{"formula": "AgGaP2Se4S2", "sg": "C2", "xc": "optB88-vdW", "atomic volume [Å³/atom]": 24}
{"formula": "Nb-Mo-Ir compound Nb2MoIr", "sg": "Fm-3m", "xc": "MS2", "atomic volume [Å³/atom]": 16}
{"formula": "Ti-Rh-Co-Ni compound Ti2Rh2CoNi3", "sg": "Fmmm", "xc": "r²SCAN", "mass density [g/cm3]": 8.980, "average nearest-neighbor distance ⟨dNN⟩ [Å]": 2.577, "a-axis length [Å]": 7.251, "b-axis lattice constant [Å]": 7.326, "unit-cell edge length c [Å]": 7.470, "mean nearest-neighbour (NN) distance of cobalt for a coordination number of 12 [Å]": 2.599}
{"formula": "Sc4SnSiO4", "sg": "Cmmm", "xc": "PBEsol", "theoretical E_gap [eV]": 0.0}